{"formula": "trigonal GeSi4C5", "sg": "P3m1", "xc": "GFN1-xTB (tight binding)", "hole effective mass m_h* harmonically averaged over directions [m₀]": 0.923, "G_VRH [GPa]": 129.7, "Hill Young's modulus E_H [GPa]": 318.9, "elastic stiffness coefficient c11 [GPa]": 387.7, "elastic stiffness coefficient c12 [GPa]": 116.5}